First-principles data

compound  symmetry  system  functional  remark  computed band gap [eV]  experiment
Zn2SeTe  R3m  +1.5% biaxial strain in the (0001) plane  GW (G0W0@PBE)  -  1.4  unstrained ZnSe0.5Te0.5 (alloy, F-43m): band gap 2.3 eV
TiNbGa2  Pmmm, No. 47  (001) biaxial strain, ε = -1.5%  revPBE  -  0.0  -
ZrSn3S8  C2/m, No. 12  uniaxial strain ε = +1% along [010]  PBE0@PBE  doubtful: the k-points may have missed a band edge, or a crossing of bands  1.6  -
PtSeTe  P3m1, No. 156  uniaxial strain ε = -1.2% along [11-20]  GGA-PBEsol  -  0.0  -
ordered Si0.5Sn0.5  Cm, No. 8  +4.5% shear deformation between [100] and [010]  PBE0  -  0.6  -
ordered InP0.375As0.625  Pm, No. 6  (001) biaxial strain, ε = +1%  HSE  -  0.6  -
scheelite-type SrWO4  -  under an applied pressure of 5 GPa  r²SCAN  -  4.9  -
NbSeTe  P-3m1  -  WC  -  0.0  -
Cl  -  free-standing 2D crystal  WC  -  0.0  -
Cu2WS4  -  free-standing 2D crystal, +2% in-plane biaxial strain  r²SCAN  -  1.7  -
ordered GeZr0.5Ti0.5O3  R3m, No. 160  uniaxial strain ε = +2.4% along [0001]  optB88-vdW  -  2.5  -
In2GaAs3  P3m1, No. 156  -  r²SCAN  doubtful: so small a gap may close between the k-points  0.1  -
Na2AgBi3S6  C2/m, No. 12  (001) biaxial strain, ε = +0.5%  HSE  doubtful: the step to a band edge, which was taken from another method's bands, may not hold here  1.6  -
Sr3SiSe  P3m1, No. 156  -  GGA-PBE  -  0.5  -
TiSn2PtSe8  C2/m, No. 12  at the lattice parameters of ZrSn2PtSe8  r²SCAN  -  0.3  -
ordered Mg0.75Cd0.25F2  Amm2, No. 38  -  r²SCAN0  -  8.3  -
ZrSi5Ge6  C2, No. 5  -  GGA-PBEsol  -  0.3  -
GeBiSbS4  I-4m2, No. 119  under an applied pressure of 4 GPa  DFT-LDA  -  0.0  -
ordered HfSn0.5Si0.25Ge0.25O4  P-4m2, No. 115  -  HSEsol  -  4.9  -
trigonal Te  -  (0001) biaxial strain, ε = +0.8%  PBE+D3  doubtful: the gap is so narrow that the bands may be crossed or inverted  0.1  unstrained Te (P3121): band gap 0.32 eV (300 K, direct)
CdSnSSe  R3m, No. 160  -  TASK  -  0.5  -
Sn3Ge5  P3m1  at 2 GPa  r²SCAN  doubtful: so small a gap may close between the k-points  0.0  -
InAlO3  R3c  +2% biaxial strain in the (0001) plane  HSE06@PBE  -  3.6  -
La3NbO7  Cmcm  +3% biaxial strain in the (001) plane  GGA-PBEsol  -  2.9  unstrained La3NbO7 (phase not stated): band gap 3.9 eV (powder)